{"compound": "CaMgTi2O6", "space_group": "Pmc21", "method": "DFT (r2SCAN)", "E_form [eV atom⁻¹]": -3.28}
{"compound": "trigonal ThAl₄C₄", "space_group": "P-3m1", "method": "DFT (r2SCAN)", "E_form [eV atom⁻¹]": -0.21}
{"compound": "YSBr", "space_group": "Pmmn", "method": "optB86b-vdW", "E_form [eV atom⁻¹]": -2.10}
{"compound": "rocksalt TiB", "method": "DFT (r2SCAN)", "E_form [eV atom⁻¹]": -0.37, "expt.": "TiB (Pnma): formation enthalpy -0.83044 eV/atom (298 K)"}
{"compound": "tetragonal Ga₄SnSb₂S", "space_group": "I-42m", "method": "r²SCAN+rVV10", "E_form [eV atom⁻¹]": -0.23}
{"compound": "tetragonal VCuAl₂", "space_group": "P4/mmm", "method": "r²SCAN+rVV10", "E_form [eV atom⁻¹]": -0.30}
{"compound": "La2Pt3Si", "space_group": "Pmm2", "method": "DFT (r2SCAN)", "E_form [eV atom⁻¹]": -1.21}
{"compound": "tetragonal CuGeF₆", "space_group": "I4/mmm", "method": "DFT (r2SCAN)", "E_form [eV atom⁻¹]": -2.30}